Computed values

HSE06 on r²SCAN geometries run on a-InZnO (In:Zn = 1:2), O atom (bonded to 1 In and 3 Zn; 2.98 Å from the defect) at an O vacancy (charge 0; the missing O was bonded to 2 In and 2 Zn; nearest metals In at 2.0 Å, Zn at 2.0 Å, Zn at 2.1 Å, In at 2.4 Å and Zn at 3.4 Å) (remark: such values missed their lab check; a learned potential made the glass; it may ionize in a larger cell; the sign means little, as η is near 1) finished: C_Q(¹⁷O) = -2.01 MHz
HSE06 on r²SCAN geometries run on amorphous InGaZnO4 of low density (5.24 g/cm³), O atom (bonded to 1 In, 1 Ga and 1 Zn; 2.98 Å from the defect) at an O vacancy holding one H (charge -1; as H on metal; the missing O was bonded to 1 In, 1 Ga and 1 Zn; nearest metals In at 1.5 Å, Ga at 1.7 Å, Zn at 1.9 Å, Zn at 3.4 Å and Zn at 3.4 Å) (remark: such values missed their lab check; a learned potential made the glass; metals trap two of the electrons, and in HSE06 such forms are almost never as stable as charge +1) finished: C_Q(¹⁷O) = 5.46 MHz
DFT (r2SCAN) run on amorphous phase of In-Ga-Zn-O with 4:2:3 cation stoichiometry, O atom (bonded to 1 Ga and 3 Zn; 2.72 Å from the defect) at an O vacancy holding one H (charge -1; as H on metal; the missing O was bonded to 2 In and 2 Zn; nearest metals In at 2.1 Å, Zn at 2.2 Å, Zn at 2.3 Å, In at 2.4 Å and In at 2.8 Å) (remark: such values missed their lab check; a learned potential made the glass; it may ionize in a larger cell; metals trap two of the electrons, and in HSE06 such forms are almost never as stable as charge +1) finished: C_Q(¹⁷O) = -1.62 MHz, ηQ = 0.74
DFT (r2SCAN) run on amorphous In-Zn oxide (In:Zn = 1:3), O atom (neighbours Zn at 1.94 Å (which has 4 O), Zn at 2.05 Å (5 O), In at 2.09 Å (5 O), In at 2.24 Å (5 O); 2.53 Å from the defect) at interstitial H (charge -1; as H on metal; nearest metals Zn at 1.6 Å, Zn at 1.8 Å, In at 2.2 Å, Zn at 2.6 Å and Zn at 3.4 Å) (remark: such values missed their lab check; a learned potential made the glass; usually not the lowest form at this charge; includes a lasting rearrangement of the glass) finished: C_Q(¹⁷O) = -2.32 MHz, ηQ = 0.33
HSE06 on r²SCAN geometries run on amorphous phase of In-Ga-Zn-O with 5:1:3 cation stoichiometry, O atom (bonded to 2 In and 2 Zn at 1.96 to 2.18 Å), defect-free, quenched sample 1 (remark: such values missed their lab check; a learned potential made the glass) finished: C_Q(¹⁷O) = -2.44 MHz
HSE06 on r²SCAN geometries run on a-InGaO (In:Ga = 1:5), O atom (bonded to 1 In and 2 Ga; 3.27 Å from the defect) at an O vacancy (charge +2; the missing O was bonded to 4 Ga; nearest metals Ga at 2.2 Å, Ga at 2.2 Å, Ga at 2.5 Å, Ga at 2.7 Å and Ga at 3.5 Å) (remark: such values missed their lab check; a learned potential made the glass; the sign means little, as η is near 1) finished: C_Q(¹⁷O) = 4.08 MHz
LAK on r²SCAN geometries run on a-InGaO (In:Ga = 3:1), O atom (bonded to 2 In and 1 Ga at 1.80 to 2.12 Å), defect-free, quenched sample 3 (remark: such values missed their lab check; a learned potential made the glass) finished: C_Q(¹⁷O) = 4.78 MHz
LAK on r²SCAN geometries run on amorphous phase of In-Ga-Zn-O with 3:1:2 cation stoichiometry, O atom (bonded to 1 In and 2 Ga; 2.75 Å from the defect) at an O vacancy holding one H (charge +1; as H on metal; the missing O was bonded to 2 In and 1 Ga; nearest metals Ga at 1.8 Å, In at 2.2 Å, In at 2.4 Å, Ga at 3.4 Å and Zn at 3.5 Å) (remark: such values missed their lab check; a learned potential made the glass) finished: C_Q(¹⁷O) = 4.01 MHz